Simulation summary

Formula, Symmetry, Case, Theory, Remark, Result
Al3Ru2, "I4/mmm, #139", "vacancy-mediated silver diffusion, substitutional on the Al site, paired with an Al vacancy, chemical potentials limited by the elemental phases or spontaneous vacancy formation, competing compounds neglected", optB86b-vdW on r2SCAN geometries, the same calculation in r2SCAN missed its lab check; an upper bound; diffusion in real samples may be far faster, activation energy for diffusion including vacancy formation in the ruthenium-rich limit 2.66 eV; activation energy for diffusion including vacancy formation in the aluminum-rich limit 3.78 eV
AlCTi2, "P63/mmc, #194", "vacancy-mediated vanadium diffusion, from substitutional V on the Al sublattice plus an Al vacancy, the most stable pair having V on an Ti site", optB86b-vdW on r2SCAN geometries, the same calculation in r2SCAN missed its lab check; an upper bound; diffusion in real samples may be far faster, "diffusion activation energy at the equilibrium vacancy concentration, bulk Al reference 3.82 eV"
Nb (columbium), "Im-3m, #229", "vacancy-mediated beryllium diffusion, occupying the Nb lattice site, associated with a missing Nb atom", r2SCAN, this method missed its lab check on differences between solutes, Q with thermal equilibrium vacancies 3.41 eV; activation energy for diffusion with a frozen-in vacancy concentration 0.62 eV
NbN (niobium(III) nitride), "P-6m2, #187", "vacancy-mediated antimony diffusion, substitutional on the N site, paired with a N vacancy, chemical potentials limited by the elemental phases or spontaneous vacancy formation, competing compounds neglected", optB86b-vdW on r2SCAN geometries, the same calculation in r2SCAN missed its lab check; a structure wasn't relaxed in its final electronic state; diffusion in real samples may be far faster, activation energy for diffusion including vacancy formation in the niobium-rich limit 5.43 eV; activation energy for diffusion including vacancy formation in the nitrogen-rich limit 8.10 eV
V2N, P-31m, "Ga migration by the vacancy mechanism, on V's site, paired with a vacancy of V, rich limits set by the pure elements or spontaneous vacancies, ignoring other compounds", optB86b-vdW on r2SCAN geometries, the same calculation in r2SCAN missed its lab check; diffusion in real samples may be far faster, activation energy for diffusion including vacancy formation in the vanadium-rich limit 5.24 eV; activation energy for diffusion including vacancy formation in the nitrogen-rich limit 3.59 eV
ScAl, Pm-3m, "Si migration by the vacancy mechanism, on Al's site, paired with a vacancy of Al, rich limits set by the pure elements or spontaneous vacancies, ignoring other compounds", PBEsol on r2SCAN geometries, "the same calculation in r2SCAN missed its lab check; the whole cell distorts, so it may depend on the cell's size; an upper bound; diffusion in real samples may be far faster", activation energy for diffusion including vacancy formation in the scandium-rich limit 2.95 eV; activation energy for diffusion including vacancy formation in the aluminum-rich limit 3.88 eV
TiAl3, I4/mmm, "Re migration by the vacancy mechanism, starting from Re on Al's site and a vacancy of Al, whose lowest pair has Re moved to Ti's site, rich limits set by the pure elements or spontaneous vacancies, ignoring other compounds", r2SCAN, this method missed its lab check; diffusion in real samples may be far faster, activation energy for diffusion including vacancy formation in the titanium-rich limit 2.91 eV; activation energy for diffusion including vacancy formation in the aluminum-rich limit 3.49 eV
Ta2N, P-31m, "Na migration by the vacancy mechanism, on Ta's site, paired with a vacancy of Ta, rich limits set by the pure elements or spontaneous vacancies, ignoring other compounds", optB86b-vdW on r2SCAN geometries, the same calculation in r2SCAN missed its lab check; diffusion in real samples may be far faster, activation energy for diffusion including vacancy formation in the tantalum-rich limit 6.35 eV; activation energy for diffusion including vacancy formation in the nitrogen-rich limit 4.80 eV
RhAl (rhodium aluminide), "Pm-3m, #221", "vacancy-mediated calcium diffusion, substitutional on the Al site, paired with an Al vacancy, chemical potentials limited by the elemental phases or spontaneous vacancy formation, competing compounds neglected", optB86b-vdW on r2SCAN geometries, the same calculation in r2SCAN missed its lab check; an upper bound; diffusion in real samples may be far faster, activation energy for diffusion including vacancy formation in the rhodium-rich limit 1.89 eV; activation energy for diffusion including vacancy formation in the aluminum-rich limit 3.62 eV
MoN (molybdenum mononitride), "Pnma, #62", "vacancy-mediated cadmium diffusion, replacing molybdenum, paired with a molybdenum vacancy, axes b < c < a, rich limits from the pure elements or spontaneous vacancy formation, competing compounds not considered", optB86b-vdW on r2SCAN geometries, "the same calculation in r2SCAN missed its lab check; the perfect host can distort, which makes this less sure; a structure wasn't relaxed in its final electronic state; diffusion in real samples may be far faster", activation energy for diffusion including vacancy formation in the molybdenum-rich limit 3.68 eV; activation energy for diffusion including vacancy formation in the nitrogen-rich limit 2.61 eV
Mo3Si (trimolybdenum silicide), "Pm-3n, #223", "vacancy-mediated zinc diffusion, substitutional on the Mo site, paired with a Mo vacancy, chemical potentials limited by the elemental phases or spontaneous vacancy formation, competing compounds neglected", optB86b-vdW on r2SCAN geometries, the same calculation in r2SCAN missed its lab check; an upper bound; diffusion in real samples may be far faster, activation energy for diffusion including vacancy formation in the molybdenum-rich limit 3.87 eV; activation energy for diffusion including vacancy formation in the silicon-rich limit 3.46 eV
V2AlC, P63/mmc, "Ge migration by the vacancy mechanism, on Al's site, paired with a vacancy of Al", optB86b-vdW on r2SCAN geometries, the same calculation in r2SCAN missed its lab check; diffusion in real samples may be far faster, "diffusion activation energy at the equilibrium vacancy concentration, bulk Al reference 3.42 eV"
Ni2Si (dinickel silicide), "Pnma, #62", "vacancy-mediated potassium diffusion, Ni sublattice, paired with V_Ni, lattice parameters b < a < c, rich limits at the elemental references or the onset of spontaneous vacancy formation, other compounds not considered", PBEsol on r2SCAN geometries, the same calculation in r2SCAN missed its lab check; an upper bound; diffusion in real samples may be far faster, activation energy for diffusion including vacancy formation in the nickel-rich limit 2.33 eV; activation energy for diffusion including vacancy formation in the silicon-rich limit 1.40 eV
TiC (titanium(IV) carbide), "Fm-3m, #225", "vacancy-mediated iron diffusion, substitutional on the C site, paired with a C vacancy, chemical potentials limited by the elemental phases or spontaneous vacancy formation, competing compounds neglected", PBEsol on r2SCAN geometries, the same calculation in r2SCAN missed its lab check; a lower path may be missing; diffusion in real samples may be far faster, activation energy for diffusion including vacancy formation in the titanium-rich limit 1.82 eV; activation energy for diffusion including vacancy formation in the carbon-rich limit 2.49 eV
RuSi, Pm-3m, "Sb migration by the vacancy mechanism, starting from Sb on Ru's site and a vacancy of Ru, whose lowest pair has Sb moved to Si's site, rich limits set by the pure elements or spontaneous vacancies, ignoring other compounds", optB86b-vdW on r2SCAN geometries, the same calculation in r2SCAN missed its lab check; may not be converged with the cell's size; an upper bound; diffusion in real samples may be far faster, activation energy for diffusion including vacancy formation in the ruthenium-rich limit 3.71 eV; activation energy for diffusion including vacancy formation in the silicon-rich limit 3.10 eV
AuAl2, Fm-3m, "W migration by the vacancy mechanism, on Al's site, paired with a vacancy of Al, rich limits set by the pure elements or spontaneous vacancies, ignoring other compounds", PBEsol on r2SCAN geometries, the same calculation in r2SCAN missed its lab check; diffusion in real samples may be far faster, activation energy for diffusion including vacancy formation in the gold-rich limit 2.56 eV; activation energy for diffusion including vacancy formation in the aluminum-rich limit 3.24 eV
NiAl, Pm-3m, "La migration by the vacancy mechanism, on Ni's site, paired with a vacancy of Ni, rich limits set by the pure elements or spontaneous vacancies, ignoring other compounds", RPBE on r2SCAN geometries, the same calculation in r2SCAN missed its lab check; may not be converged with the cell's size; diffusion in real samples may be far faster, activation energy for diffusion including vacancy formation in the nickel-rich limit 2.30 eV; activation energy for diffusion including vacancy formation in the aluminum-rich limit 1.26 eV
MoP (molybdenum monophosphide), "P-6m2, #187", "vacancy-mediated beryllium diffusion, substitutional on the P site, paired with a P vacancy, chemical potentials limited by the elemental phases or spontaneous vacancy formation, competing compounds neglected", RPBE on r2SCAN geometries, the same calculation in r2SCAN missed its lab check; diffusion in real samples may be far faster, activation energy for diffusion including vacancy formation in the molybdenum-rich limit 3.55 eV; activation energy for diffusion including vacancy formation in the phosphorus-rich limit 4.80 eV
Hf (hafnium metal), "P63/mmc, #194", "vacancy-mediated magnesium diffusion, occupying the Hf lattice site, associated with a missing Hf atom", optB86b-vdW on r2SCAN geometries, the same calculation in r2SCAN missed its lab check on differences between solutes, Q with thermal equilibrium vacancies 3.20 eV; activation energy for diffusion with a frozen-in vacancy concentration 0.87 eV
NbSi2, P6222, "Pt migration by the vacancy mechanism, on Nb's site, paired with a vacancy of Nb, rich limits set by the pure elements or spontaneous vacancies, ignoring other compounds", optB86b-vdW on r2SCAN geometries, the same calculation in r2SCAN missed its lab check; an upper bound; diffusion in real samples may be far faster, activation energy for diffusion including vacancy formation in the niobium-rich limit 8.02 eV; activation energy for diffusion including vacancy formation in the silicon-rich limit 6.42 eV
RhSi (rhodium monosilicide), "Pnma, #62", "vacancy-mediated hafnium diffusion, Rh sublattice, paired with V_Rh, lattice parameters b < a < c, rich limits at the elemental references or the onset of spontaneous vacancy formation, other compounds not considered", optB86b-vdW on r2SCAN geometries, the same calculation in r2SCAN missed its lab check; may not be converged with the cell's size; an upper bound; diffusion in real samples may be far faster, activation energy for diffusion including vacancy formation in the rhodium-rich limit 5.12 eV; activation energy for diffusion including vacancy formation in the silicon-rich limit 3.55 eV